## Zn/Sb co-substituted anatase TiO$_{2}$ with 1 Zn and 2 Sb on the Ti sublattice per 8 f.u., fully optimized lattice, most stable atomic arrangement found
DFT-PBEsol results
remark: the same calculation in r2SCAN+rVV10 missed its lab check; these methods wrongly put other TiO2 phases below rutile
ΔE vs. rutile: 42.3 meV per formula unit

## anatase TiO2 with 1 Al for Ti and 1 Cl for O in 8 formula units, lowest arrangement found, stress-free
DFT-PBEsol results
remark: the same calculation in r2SCAN+rVV10 missed its lab check; these methods wrongly put other TiO2 phases below rutile
ΔE vs. rutile: 5.3 meV per formula unit

## α-PbO2-type TiO2 with 2 Nd for Ti and 1 O vacancy in 8 formula units, lowest arrangement found, stress-free
r²SCAN+rVV10 results
remark: this method missed its lab check; the rutile cell is partly reconstructed; the α-PbO2-type cell is probably only metastable; the α-PbO2-type cell is partly reconstructed; these methods wrongly put other TiO2 phases below rutile; the α-PbO2-type cell's phonons weren't tested
ΔE vs. rutile: -195.9 meV per formula unit

## α-PbO2-type TiO2 with 2 W for Ti and 1 Ti vacancy in 8 formula units, fully optimized lattice, most stable atomic arrangement found
HSE06 on r²SCAN+rVV10 geometries results
remark: the same calculation in r2SCAN+rVV10 missed its lab check; these methods wrongly put other TiO2 phases below rutile; the α-PbO2-type cell's phonons weren't tested
ΔE vs. rutile: 45.8 meV per formula unit

## TiO$_{2}$ (brookite, 4 Ce in place of Ti per 8 f.u. cell), one quasi-random structure, cell and atomic positions fully optimized
HSE06 on r²SCAN+rVV10 geometries results
remark: the same calculation in r2SCAN+rVV10 missed its lab check; the rutile cell is partly reconstructed; the brookite cell is partly reconstructed; these methods wrongly put other TiO2 phases below rutile; the brookite cell's phonons weren't tested
ΔE vs. rutile: -115.1 meV per formula unit

## TiO$_{2}$ (anatase, 8 f.u.) with P on 1 of the Ti sites and N on 1 of the O sites, fully optimized lattice, most stable atomic arrangement found
DFT (LDA) results
remark: the same calculation in r2SCAN+rVV10 missed its lab check; these methods wrongly put other TiO2 phases below rutile
ΔE vs. rutile: -53.4 meV per formula unit

## TiO$_{2}$ (anatase, 8 f.u.) with 4 of the Ti sites occupied by Ga and 2 of the O sites vacant, fully optimized lattice, most stable atomic arrangement found
r²SCAN+rVV10 results
remark: this method missed its lab check; the rutile cell is probably only metastable; the anatase cell is probably only metastable; the anatase cell is partly reconstructed; these methods wrongly put other TiO2 phases below rutile
ΔE vs. rutile: -204.1 meV per formula unit

## anatase polymorph of GeO$_{2}$, relaxed to zero stress
DFT (LDA) results
remark: the same calculation in r2SCAN+rVV10 missed its lab check
ΔE vs. rutile: 267.6 meV per formula unit

## TiO$_{2}$ (anatase, 8 f.u.) with In on 2 of the Ti sites and Cl on 2 of the O sites, fully optimized lattice, most stable atomic arrangement found
DFT-PBEsol results
remark: the same calculation in r2SCAN+rVV10 missed its lab check; the anatase cell is probably only metastable; these methods wrongly put other TiO2 phases below rutile
ΔE vs. rutile: -2.1 meV per formula unit

## anatase cell of 16 TiO$_{2}$ units in which barium replaces 1 of the titanium atoms and 1 oxygen atom is missing, fully optimized lattice, most stable atomic arrangement found
DFT-PBEsol results
remark: the same calculation in r2SCAN+rVV10 missed its lab check; the rutile cell is partly reconstructed; the rutile cell can't hold a distortion that may lower it; the anatase cell is partly reconstructed; these methods wrongly put other TiO2 phases below rutile
ΔE vs. rutile: -50.5 meV per formula unit

## α-PbO$_{2}$-type TiO$_{2}$ with 2 Ga and 1 Mo both substituting for Ti per 8 formula units, fully optimized lattice, most stable atomic arrangement found
HSE06 on r²SCAN+rVV10 geometries results
remark: the same calculation in r2SCAN+rVV10 missed its lab check; these methods wrongly put other TiO2 phases below rutile; the α-PbO2-type cell's phonons weren't tested
ΔE vs. rutile: -22.6 meV per formula unit

## α-PbO$_{2}$-type TiO$_{2}$ with 1 Al and 1 P both substituting for Ti per 8 formula units, fully optimized lattice, most stable atomic arrangement found
HSE06 on r²SCAN+rVV10 geometries results
remark: the same calculation in r2SCAN+rVV10 missed its lab check; these methods wrongly put other TiO2 phases below rutile; the α-PbO2-type cell's phonons weren't tested
ΔE vs. rutile: 28.0 meV per formula unit

## anatase cell of 8 TiO$_{2}$ units in which fluorine replaces 4 of the oxygen atoms and 1 titanium atom is missing, fully optimized lattice, most stable atomic arrangement found
DFT (LDA) results
remark: the same calculation in r2SCAN+rVV10 missed its lab check; these methods wrongly put other TiO2 phases below rutile
ΔE vs. rutile: 19.8 meV per formula unit

## α-PbO2-type TiO2 with 1 Zn for Ti and 1 O vacancy in 16 formula units, lowest arrangement found, stress-free
r²SCAN+rVV10 results
remark: this method missed its lab check; these methods wrongly put other TiO2 phases below rutile; the α-PbO2-type cell's phonons weren't tested
ΔE vs. rutile: 8.0 meV per formula unit

## brookite TiO2 with 4 Zr for Ti in 8 formula units, one quasi-random cell, stress-free
DFT (LDA) results
remark: the same calculation in r2SCAN+rVV10 missed its lab check; the brookite cell is partly reconstructed; these methods wrongly put other TiO2 phases below rutile; the brookite cell's phonons weren't tested
ΔE vs. rutile: -97.0 meV per formula unit

## α-PbO$_{2}$-type TiO$_{2}$ with 4 In and 4 Sb both substituting for Ti per 8 formula units, fully optimized lattice, most stable atomic arrangement found
r²SCAN+rVV10 results
remark: this method missed its lab check; these methods wrongly put other TiO2 phases below rutile; the α-PbO2-type cell's phonons weren't tested
ΔE vs. rutile: -19.2 meV per formula unit